Calculations on a sheet of Sn2ZrPtS8 with HSE03 yield an electron affinity χ of 5.2 eV.
Calculations on NbVO₅ [No. 8] with PET-MAD-S 1.6 (machine-learned potential) yield a volume of 13 A^3/atom.
With GGA-PBEsol, we obtain for a substitutional S impurity at the P site in B₃N₂P [No. 156] (1/4 substitution) a density of states N(E) averaged over approximately E_F ± 0.4 eV of 0.088 states/eV per atom.
In the lab, MgO (Fm-3m) shows an ionisation energy of 6.7 eV (MIES). With PBE0@PBE, we obtain for the (110) facet of MgO [No. 225] (d_slab = 15.0 Å) an ionisation energy of 6.4 eV.
With GGA-PBEsol, we obtain for a neutral N-site vacancy (site 5 of 5) in Al₂B₃N₅ [No. 8] (30-atom host supercell) an average displacement of first-nearest-neighbor atoms away from the defect site of 0.312 Å and a maximum host-atom displacement of 0.570 Å.
With GGA-PBE, we obtain for the (001) surface of InNbO4 [P2/c] (7.8 Å film) an electron affinity χ of 4.1 eV.
With HSE06@PBE, we obtain for a free-standing 2D crystal of Ga₄Te₂SeS [No. 8] (2-layer) a theoretical lowest direct bandgap of 1.790 eV.
In the lab, CsO3Cl (R3m) shows a density of 3.568 g/cm³. With GGA-PBE, we obtain for CsO3Cl [Pmn21] a cell length a of 6.554 Å, a lattice constant b of 4.709 Å, a c lattice constant of 6.899 Å, a mass density of 3.374 g/cm^3, an average nearest-neighbor distance ⟨d_NN⟩ of 1.869 Å and a closest atom–atom distance of 1.510 Å.